First-principles data

Formula & System & Functional & Lowest Wiberg bond order from Cu to the ligand's amine N & Highest Wiberg bond order from Cu to the ligand's amine N & Cu–OH2 Wiberg bond index \\
\hline
Cu(C2H8N2)(H2O)⁺ (aq) & distorted trigonal planar, singlet, ligand bound by 2 amine N; ligand, in any protonation state: ethylenediamine & ωB97M-V/SMD//B3LYP-D4 with no outer waters & 0.16 & 0.17 & 0.16 \\
aqueous [Cu(C4H13N3)(H2O)]⁺ & roughly tetrahedral, singlet, ligand bound by 3 amine N; ligand, in any protonation state: diethylenetriamine & ωB97M-V/SMD//B3LYP-D4 with no outer waters & 0.06 & 0.19 & 0.09 \\